Compound & Symmetry & System & Theory & Lowest q = 0 optical phonon frequency ν_opt (minus sign if imaginary) [cm^-1] \\
\hline
orthorhombic C2TaV2 & Immm, No. 71 & - & PBEsol & 152.4 \\
hexagonal Pt5W & P-62m, No. 189 & under 1.5 GPa pressure & r2SCAN & 74.82 \\
chalcopyrite AgGaS2 & I-42d & +2.4% uniaxial strain along [110], other dimensions held & r2SCAN & 35.60 \\
tetragonal C4GePb5 & I-4m2, No. 119 & +1% (001) biaxial strain & PBEsol & 29.22 \\